DFT results

tetragonal Li$_2$HgSiTe$_4$ (space group I$\bar{4}$) was studied in HSE06, where its theoretical minimum direct energy gap equals 2.45 eV.